HSE run on orthorhombic Al1 Cu6 Ga1 Sr4 (#42), keeping the Sr4Au6AlGa lattice finished: density of states within about 0.4 eV of the Fermi level = 0.497 states/eV per atom
AM05 run on Ca2CrP3 (P-1), -3% biaxial strain in the (001) plane finished: density of states within about 0.4 eV of the Fermi level = 0.463 states/eV per atom
r2SCAN+SOC run on orthorhombic Au1 Ca8 Pd5 Zn2 (#42), Fmm2 atomic arrangement with 50% mixed pairs finished: density of states within about 0.4 eV of the Fermi level = 0.444 states/eV per atom
GGA-PBEsol run on tetragonal Cu1 Fe2 Rh5 (#139) finished: density of states within about 0.4 eV of the Fermi level = 1.197 states/eV per atom, largest spin moment on one atom = 2.870 μB
GGA-PBEsol run on trigonal Al1 Co3 Fe2 (#164) finished: density of states within about 0.4 eV of the Fermi level = 0.632 states/eV per atom, spin polarisation near the Fermi level = -39.76 %, largest spin moment on one atom = 2.749 μB
HSE12 run on SrCaIrAuIn4 (P1), +2% biaxial strain in the (001) plane finished: density of states within about 0.4 eV of the Fermi level = 0.367 states/eV per atom
r²SCAN run on CrWCo10 (Cm) (remark: doubtful) finished: density of states within about 0.4 eV of the Fermi level = 0.902 states/eV per atom, spin polarisation near the Fermi level = -40.98 %, largest spin moment on one atom = 2.113 μB
r2SCAN-L run on orthorhombic CuGaO2 (copper(I) gallium oxide) (#43) (remark: doubtful: the average over energy may be far from the value at the Fermi level itself, and can even change the other way) finished: density of states within about 0.4 eV of the Fermi level = 0.694 states/eV per atom
HSE06+D3(BJ) run on monoclinic Se7 Sn3 Ta1 Te1 (#6) finished: density of states within about 0.4 eV of the Fermi level = 0.169 states/eV per atom
DFT-LDA run on WTiSi2C4 (P3m1), P3m1 order with 30% unlike pairs (remark: doubtful: the average over energy may be far from the value at the Fermi level itself, and can even change the other way) finished: density of states within about 0.4 eV of the Fermi level = 0.332 states/eV per atom
r²SCAN run on monoclinic Cr1 Ir1 Zn4 (#12) (remark: not the ground state) finished: density of states within about 0.4 eV of the Fermi level = 0.369 states/eV per atom, shear modulus (Hill average) = 76.83 GPa, Young's modulus (Hill average) = 195.8 GPa, highest zone-centre vibration of the computed cell = 257.5 cm⁻¹, largest spin moment on one atom = 3.544 μB, Poisson's ratio (Hill average) = 0.274
DFT-LDA run on tetragonal Al1 La12 Sn3 (#123), keeping the La12Zn3Al lattice finished: density of states within about 0.4 eV of the Fermi level = 1.072 states/eV per atom
GGA-PBEsol run on tetragonal As1 Hf1 Mn2 P1 (#123) finished: density of states within about 0.4 eV of the Fermi level = 0.844 states/eV per atom
r²SCAN run on orthorhombic Mn2N (dimanganese nitride) (#60), nonmagnetic calculation finished: density of states within about 0.4 eV of the Fermi level = 1.300 states/eV per atom, energy relative to the ferromagnetic start = 608.7 meV per Mn atom
SOGGA run on orthorhombic Co5 Ga6 Os1 (#71) finished: density of states within about 0.4 eV of the Fermi level = 0.487 states/eV per atom
TM run on La12Zn3Al (P4/mmm) finished: density of states within about 0.4 eV of the Fermi level = 1.280 states/eV per atom
DFT-LDA run on PtAuAg10 (Cm) finished: density of states within about 0.4 eV of the Fermi level = 0.293 states/eV per atom
r²SCAN run on hexagonal Mn3 Si1 U2 (#194) (remark: doubtful) finished: density of states within about 0.4 eV of the Fermi level = 1.034 states/eV per atom, spin polarisation near the Fermi level = -31.50 %, largest spin moment on one atom = 2.133 μB
DFT-LDA run on trigonal Ba1 Co4 O8 Sr1 (#162), keeping the BaSrFe4O8 lattice finished: density of states within about 0.4 eV of the Fermi level = 0.956 states/eV per atom, spin polarisation near the Fermi level = -8.53 %, largest spin moment on one atom = 1.645 μB
HSEsol run on BaSrCdLaTe4 (Imma), Imma order with 50% unlike pairs (remark: doubtful: the average over energy may be far from the value at the Fermi level itself, and can even change the other way) finished: density of states within about 0.4 eV of the Fermi level = 0.408 states/eV per atom
HSE run on monoclinic Ge4 Nb1 Ni4 W3 (#6), biaxially strained by +1.5% in the (001) plane, cell otherwise fixed finished: density of states within about 0.4 eV of the Fermi level = 0.300 states/eV per atom, energy relative to the unstrained cell = 9.076 meV/atom, mean in-plane stress, positive in tension = 6.943 GPa
MS-B86bl run on monoclinic Mo1 Pt2 Te8 V1 (#3) (remark: doubtful) finished: density of states within about 0.4 eV of the Fermi level = 0.352 states/eV per atom, spin polarisation near the Fermi level = -10.01 %, largest spin moment on one atom = 1.677 μB
HSE06+D3(BJ) run on triclinic C12H8N2Te4 (#2), biaxial ε∥ = -1%, (001) plane finished: density of states within about 0.4 eV of the Fermi level = 0.071 states/eV per atom, energy relative to the unstrained cell = 0.313 meV/atom, mean in-plane stress, positive in tension = -0.380 GPa
HSE run on Hf3Co6B3Si2Ge (Fmm2), -2.25% biaxial strain in the (001) plane, other dimensions held finished: density of states within about 0.4 eV of the Fermi level = 0.264 states/eV per atom, energy relative to the unstrained cell = 21.37 meV/atom, mean in-plane stress, positive in tension = -13.75 GPa